DFT results

Ta8Pt (I4/mmm) | rev-vdW-DF2 | density of states within about 0.4 eV of the Fermi level 0.843 states/eV per atom
Ba6Ni5O15 (R32), neutral Ba vacancy (8-fold site), 26-atom cell | GW (G0W0@HSE06) | calculated widest gap near the Fermi level 2.402 eV | calculated gap between filled and empty levels 2.402 eV